Calculated properties

Crystal; Symmetry; System; observed; Theory; Result
WMoN2; Pmn21; O substituting for N (next to 5 Mo and 1 W), 6.25% O; -; GGA-PBEsol; "lattice constant a 2.836 Å; lattice constant b 11.44 Å; lattice constant c 4.912 Å; mean distance from the doped site to its 6 nearest neighbours 2.216 Å; change in volume per atom 0.313 %"
ZrO2(100); P4_2/nmc, tetragonal; 7.2 Å slab; -; r²SCAN; ionization potential 6.32 eV
RuRh3; Pm-3m; -; Rh0.75Ru0.25 (alloy, Fm-3m): Debye temperature = 396.9 K (calorimetric, from 1.4 to 4.2 K data, low-temperature specific heat); GGA-PBE; "transverse speed of sound in a polycrystal 3.760 km/s; elastic Debye temperature 513.8 K"
WNbTe4; Cm, monoclinic; 2D slab, 3-layer stack; -; r²SCAN; density of states within about 0.2 eV of the Fermi level 0.473 states/eV per atom
CuEuAs; P6_3/mmc, hexagonal; neutral As vacancy (V_As), 24-site supercell; -; LDA; "net spin moment of the cell 56.15 μB; largest spin moment on one atom 6.555 μB"
BiSbTe4; C2/m; (010) surface, 4.6 Å film; -; GGA-PBEsol; surface energy 0.30 J/m²
Ga3AlN4; Cm; (010) surface, 6.3 Å film; -; HSE06@PBE; ionization potential 6.66 eV
HfTiSi2; P21/m; -; -; GGA-PBEsol; volume 15.7 Å³ per atom